r²SCAN-D4/SMD//B3LYP-D4 gives the aqueous cleavage of the Si-H bond of SiHF2-H by F⁻ (3 further explicit waters, etchant at 1 mol/L, associative path) (remark: this method missed its lab check) a reactant-complex free energy at 25 °C, referenced to the free reactants of 22.3 kJ mol⁻¹, a G(adduct intermediate) − G(separated reactants) at 25 °C of -19.4 kJ mol⁻¹, a Gibbs energy of the second transition state relative to the separated reactants (Si-O forms, Si-H breaks and 3 H transfers, 25 °C) of 51.5 kJ/mol and a G_rel of the product complex (25 °C, reference: infinitely separated reactants) of -116.1 kJ mol⁻¹.